Simulation summary

BaSnO2 (barium tin oxide) in R3m by SevenNet-0 (machine-learned potential) → volume 21.9 Å³/atom
LaLuAl2O6 (lanthanum lutetium aluminum oxide) in I-42m, -1% uniaxial strain along [110] by PBE → volume 10.6 Å³/atom
CdHgZnTe3 (cadmium mercury zinc telluride) in Imm2 by PET-OMAD-S (machine-learned potential) → volume 32.2 Å³/atom
ordered PbZr0.5Ti0.5O3 in R3m by PET-MAD-S 1.6 (machine-learned potential) → volume 13.5 Å³/atom